First-principles data

At the r2SCAN level, neutral carbon in an interstitial position in La3InO3 [#12] (28-atom simulation cell, with respect to the elemental phases) shows an E_f of 1.46 eV. At the r2SCAN level, a neutral rhodium vacancy defect in LaRhSi3 [#107] (25-atom simulation cell, with respect to the elemental phases) shows an E_f of 3.71 eV. According to HSE06, a neutral Co vacancy in SrRhCoSi2 [I-4m2] (25-atom cell, from the pure elements) (remark: doubtful: it includes the strain energy of another functional's geometry) has an E_f of 1.55 eV. According to mBEEF, a neutral germanium vacancy defect (next to 4 Ta, 4 V and 1 Zr) in ZrTaV2Ge2 [#99] (24-atom simulation cell, with respect to the elemental phases) (remark: doubtful: it includes the strain energy of another functional's geometry) has an E_f of 4.16 eV. According to r2SCAN, a neutral iron vacancy defect in BaFeNiP2 [#5] (30-atom simulation cell, with respect to the elemental phases) has an E_f of 1.31 eV. At the PBEsol level, a neutral gallium vacancy defect in InGaAl4As6 [#156] (48-atom simulation cell, with respect to the elemental phases) (remark: doubtful) shows an E_f of 3.33 eV. According to r2SCAN, a neutral gallium vacancy defect (next to 2 Ca, 8 Ga and 2 Ni) in CaNiGa4 [#51] (24-atom simulation cell, with respect to the elemental phases) (remark: doubtful: it includes the strain energy of another functional's geometry) has an E_f of 0.07 eV. At the LDA level, a neutral sulfur vacancy defect (4-fold site) in ordered PbS0.75Te0.25 [#8] (32-atom simulation cell, with respect to the elemental phases) (remark: doubtful: it includes the strain energy of another functional's geometry) shows an E_f of 2.40 eV. At the r2SCAN level, a neutral arsenic vacancy defect in La6P3As2Bi [#2] (36-atom simulation cell, with respect to the elemental phases) shows an E_f of 3.27 eV. According to PET-OMAD-S (machine-learned potential), a neutral tin-on-selenium antisite defect in AgCu2SnSe4 [#121] (32-atom simulation cell, with respect to the elemental phases) has an E_f of 0.80 eV. According to PBEsol, a neutral boron vacancy defect (site 2 of 3) in AlB3P4 [#160] (32-atom simulation cell, with respect to the elemental phases) has an E_f of 3.16 eV. According to HSE06, a neutral Ga vacancy (5-fold site) in Sr2Pt4NiGa3 [P-4m2] (30-atom cell, from the pure elements) (remark: doubtful: it includes the strain energy of another functional's geometry) has an E_f of 1.60 eV. At the r2SCAN level, a neutral selenium vacancy defect in silver aluminium selenide [#166] (28-atom simulation cell, with respect to the elemental phases) shows an E_f of 2.68 eV. At the BEEF-vdW level, a neutral gold vacancy defect (site 1 of 5) in PtAu15 [#187] (32-site supercell, μ_Pt at the Pt-rich limit) (remark: doubtful: it includes the strain energy of another functional's geometry) shows an E_f of 0.01 eV. At the PET-OMat-S (machine-learned potential) level, a neutral platinum vacancy defect (site 1 of 4) in YZr2Pt9 [#123] (24-atom simulation cell, with respect to the elemental phases) shows an E_f of 1.86 eV. At the TM level, a neutral rhodium vacancy defect (site 2 of 3) in Rh5NiIn6 [#10] (24-atom simulation cell, with respect to the elemental phases) (remark: doubtful: it includes the strain energy of another functional's geometry) shows an E_f of 1.17 eV. According to r2SCAN, a neutral arsenic vacancy defect (site 1 of 2) in Ga3N2As [#156] (36-atom simulation cell, with respect to the elemental phases) has an E_f of -1.64 eV. At the vdW-DF3-opt2 level, neutral hydrogen in an interstitial position in ScAl5N6 [#115] (48-atom simulation cell, with respect to the elemental phases) shows an E_f of 1.68 eV. According to PBEsol, a neutral phosphorus vacancy defect (site 2 of 3) in In5P3AsSb [#8] (30-atom simulation cell, with respect to the elemental phases) has an E_f of 2.19 eV. At the HSE06 level, a neutral barium vacancy defect (14-fold site) in Ba6PdN [#12] (32-atom simulation cell, with respect to the elemental phases) (remark: doubtful: it includes the strain energy of another functional's geometry) shows an E_f of 0.89 eV. According to BEEF-vdW, a neutral Au-on-Ca antisite in CaAuAl [Pnma] (24-atom cell, from the pure elements) (remark: doubtful: it includes the strain energy of another functional's geometry) has an E_f of 1.06 eV. According to HSE06, a neutral Li interstitial in Li2NiCuO4 [P2/m] (32-atom cell, from the pure elements) (remark: doubtful: it includes the strain energy of another functional's geometry) has an E_f of -1.62 eV. According to LDA, a neutral phosphorus vacancy defect (site 2 of 3) in ordered GaP0.875As0.125 [#42] (32-atom simulation cell, with respect to the elemental phases) (remark: doubtful: it includes the strain energy of another functional's geometry) has an E_f of 3.63 eV. At the HSE06 level, a neutral tin-on-sulfur antisite defect (next to 3 In and 1 Sn) in MnSnIn4S8 [#160] (28-atom simulation cell, with respect to the elemental phases) (remark: not the ground state; doubtful: it includes the strain energy of another functional's geometry) shows an E_f of 1.65 eV. According to r2SCAN, a neutral lanthanum self-interstitial in LaTa6Sn6 [#191] (26-atom simulation cell, with respect to the elemental phases) has an E_f of 2.76 eV. According to PBEsol, neutral copper in an interstitial position in MgZnCo4S8 [#216] (28-atom simulation cell, with respect to the elemental phases) has an E_f of 1.51 eV. According to PET-MAD-S 1.6 (machine-learned potential), a neutral arsenic-on-gallium antisite defect (next to 2 N) in Ga3B5N4As4 [#8] (32-atom simulation cell, with respect to the elemental phases) has an E_f of 1.44 eV. According to SG4, a neutral gallium self-interstitial in Mg2GaGe [#11] (32-atom simulation cell, with respect to the elemental phases) (remark: doubtful: it includes the strain energy of another functional's geometry) has an E_f of 1.02 eV. At the LDA level, neutral hydrogen in an interstitial position in In8P5As2Sb [#38] (32-atom simulation cell, with respect to the elemental phases) (remark: doubtful: it includes the strain energy of another functional's geometry) shows an E_f of 0.58 eV. According to vdW-DF3-opt2, a neutral mercury-on-zinc antisite defect (next to 3 S and 1 Se) in HgZn2SSe2 [#156] (24-atom simulation cell, with respect to the elemental phases) (remark: doubtful: it includes the strain energy of another functional's geometry) has an E_f of 1.04 eV. According to r2SCAN+SOC, a neutral Ga vacancy (7-fold site) in Ba4Ga2O [P21/m] (28-atom cell, from the pure elements) (remark: doubtful: it includes the strain energy of another functional's geometry) has an E_f of 1.40 eV. According to r2SCAN+rVV10, a neutral arsenic vacancy defect (site 2 of 5) in In4Ga2PAs5 [#25] (24-atom simulation cell, with respect to the elemental phases) has an E_f of 2.85 eV.